amorphous In-Zn oxide (In:Zn = 2:1), In atom (neighbours O at 2.11, 2.12, 2.16, 2.19, 2.19 and 2.32 Å; nearest metal Zn at 2.97 Å; 3.42 Å from the defect) at interstitial H (charge 0; as H on metal; nearest metals Zn at 1.7 Å, In at 2.1 Å, Zn at 3.0 Å, Zn at 3.3 Å and In at 3.4 Å); r²SCAN (remark: a learned potential made the glass; the structure isn't a minimum in HSE06; this method's Ga and In couplings were 30 to 70% too small in two measured radicals; the isotropic part lacks core polarization; this form is never the stable one in HSE06); A<sub>iso</sub>(¹¹⁵In): -35.4 MHz; ¹¹⁵In A-tensor principal value (smallest by absolute value): -35.3 MHz; ¹¹⁵In HFCC (intermediate-magnitude principal component): -35.4 MHz; largest-magnitude principal value of the ¹¹⁵In hyperfine tensor: -35.6 MHz
Si<sub>2</sub>Cl<sub>6</sub> on Ni-terminated delta-Ni<sub>2</sub>Si(100) (axes b < a < c); r2SCAN+rVV10//rev-vdW-DF2 (remark: the same calculation in rev-vdW-DF2 missed its lab check on binding energies); Gibbs free energy change on adsorption (harmonic) at 200 °C and 10 Pa: 0.01 eV; Gibbs free energy change on adsorption (harmonic) at 300 °C and 10 Pa: 0.28 eV; Gibbs free energy change on adsorption (harmonic) at 400 °C and 10 Pa: 0.55 eV